| formula | symmetry | system | functional | remark | result |
|---|---|---|---|---|---|
| amorphous Ga-Zn-O with Ga:Zn = 1:5 | - | O atom (neighbours Zn at 1.84 Å (which has 4 O), Zn at 1.88 Å (4 O), Zn at 1.89 Å (4 O); 3.46 Å from the defect) at an O vacancy holding one H (charge -1; as H on metal; the missing O was bonded to 4 Zn; nearest metals Zn at 1.6 Å, Zn at 1.8 Å, Zn at 2.1 Å, Zn at 2.3 Å and Zn at 3.1 Å) | HSE06 on r²SCAN geometries | such values missed their lab check; a learned potential made the glass; it may ionize in a larger cell; metals trap two of the electrons, and in HSE06 such forms are almost never as stable as charge +1 | ¹⁷O NMR quadrupolar coupling parameter C_Q 4.75 MHz; quadrupole asymmetry parameter η 0.18 |
| orthorhombic lead zirconate | - | silver at an interstitial site | r²SCAN with HSE06 band edges | a lower state may be missing; the carriers may be the host's own | ZPL energy for hole capture by the -1 charge state 3.01 eV; reorganization energy for hole capture by the q = -1 defect 0.76 eV; average vibrational quantum for hole capture by a center of charge -1 47 meV; Huang–Rhys factor S (lower bound, hole capture, q = -1) 16.3; classical activation energy for non-radiative capture of a hole by the defect with charge -1 1.65 eV; photoluminescence linewidth at room temperature for recombination of a valence-band hole with the defect in charge state -1 0.53 eV |
| interstitial H near the interface of Al2O3 on cation-terminated In0.5Ga0.5As(001) | - | 0.4 Å into the amorphous Al2O3 from interface 1, the upper cation-terminated (001) face of In0.5Ga0.5As against Al2O3, bonded to 1 O at charge +1, bonded to 1 In at charge -1, Fermi level at the VBM of In0.5Ga0.5As, against H2 molecules | hybrid DFT (HSE06) | one site in one model; not checked against measurements | ΔE_f, charge state +1 -0.72 eV |
| tetragonal SrTiO3 | I4/mcm | Os on Ti's site, charge 0, spin 1, about C1 symmetry, nucleus: O with 1 Ti at 1.93 Å, 1 Os at 2.00 Å and 4 Sr at 2.72 to 2.81 Å, 2.0 Å from the atom with the most spin | PBEsol on HSE06 geometries | some of the distortion may be the host's own | ¹⁷O A_iso 0.20 MHz; A_dip(¹⁷O) (A∥ = A_iso + 2A_dip) -3.26 MHz; ¹⁷O quadrupole coupling constant -3.63 MHz; spin-up minus spin-down electron count in the atom's Voronoi cell 0.058 electrons |
| cubic boron phosphide | - | titanium at an interstitial site, charge state +1, 3 unpaired electrons, free-carrier scattering neglected, defect concentration 1 × 10²⁰ cm⁻³ | PBEsol (partly with r²SCAN force constants) + T-matrix and Boltzmann transport | the same calculation in r2SCAN missed its lab check on dopants that give free carriers; leaves out scattering by the defect's spin or reorientation | reduction in lattice thermal conductivity at room temperature 61 %; defect-induced thermal resistivity at room temperature 3.2 m K/kW |
| scission of the B–O bond in the borosilicate glass model cluster B(OH)F-OSi(OH)3 by aqueous H2F3⁻ | - | 3 added explicit waters, c(etchant) = 1 mol/L, along the associative path | ωB97M-V/C-PCM//B3LYP-D4 | this method missed its lab check; rough, as its top isn't a saddle | ΔG‡(25 °C, largest rise from reactants or any earlier minimum, incl. off-path) 40.8 kJ/mol; log10 k (Eyring, per bond, k in s⁻¹, 25 °C, 1 M etchant) 5.6 |
| tetragonal BaTiO3(001) thin film (space group P4mm) with aluminum (001) top and bottom electrodes shorted together | - | 17 cation planes thick, ending in BaO, fcc Al strained to fit the film, started as one domain, polarity named as it started, at the interface that the polarization points toward | r²SCAN+rVV10 | not checked against measurements; the film split into two opposed domains, so its polarization and field are only means; an electrode reconstructed | interfacial separation (outermost film cations to first electrode plane) 2.82 angstrom; interface-plane rumpling on the electrode side 1.01 angstrom; area-normalized Bader charge of the adjacent half-electrode 3.35 e/nm²; mean QTAIM charge of the outermost O atoms in the film -1.58 e; maximum protrusion of film oxygen beyond the film's outermost cations 0.53 angstrom |
| amorphous Ga-Zn-O with Ga:Zn = 5:1 | - | O atom (bonded to 3 Ga; 3.66 Å from the defect) at interstitial H (charge +1; as a hydroxyl; nearest metals Ga at 2.5 Å, Ga at 2.6 Å, Ga at 3.1 Å, Ga at 3.4 Å and Ga at 3.5 Å) | LAK on r²SCAN geometries | such values missed their lab check; a learned potential made the glass | ¹⁷O NMR quadrupolar coupling parameter C_Q 4.54 MHz |
| hydroxylated monoclinic ZrO2(-111), with 4.5 bridging OH per nm² | - | surface O atom (bonded to H and Zr, and to Ti of the adsorbate; 0.9 Å above the adsorbate-free surface's top heavy atom) beside intact adsorbed TiCl4, coverage 0.75 per nm² | r²SCAN ΔSCF on r²SCAN+rVV10 geometries | its lab check passed, but had no case like this; a bond of the surface opens | BE(O 1s) relative to E_vac of the surface prior to adsorption (single-line experimental calibration) 536.44 eV; ΔBE(O 1s) vs. the substrate peak 1.78 eV; initial-state contribution to the O 1s core-level shift relative to the substrate peak 0.91 eV; final-state contribution to the O 1s core-level shift relative to the substrate peak 0.87 eV |
| surface reaction SiF3I_ads → SiF2I_ads + F_ads on CoSi2(110), Co/Si termination | - | - | rev-vdW-DF2 | this method missed its lab check; the path may rise further; only an estimate, as no saddle converged | energy barrier for the surface reaction from the adsorbed initial state 0.29 eV; transition-state energy relative to the gas-phase reactant -0.21 eV |
| reaction C2* → 2 C* on Al/Co-terminated CoAl(110) precovered with 14.3 Al per nm² | - | 0.91 nm² of surface per periodic cell | harmonic transition-state theory on RPBE//rev-vdW-DF2 | an adsorbed state may be short-lived; the barrier may be too high, as the path starts above the reactants' lowest state; the surface itself rearranges | log10 of the forward rate constant in s⁻¹ at 200 °C 1.8; log10 of the forward rate constant in s⁻¹ at 300 °C 3.7; log10 of the forward rate constant in s⁻¹ at 400 °C 5.1 |
| gas-phase dissociation AsMe2(OSiMe3) → AsMe2 + OSiMe3 | - | - | PBE0-D3(BJ)//ωB97X-D3(BJ) | not checked against measurements | bond dissociation energy D_0 3.60 eV |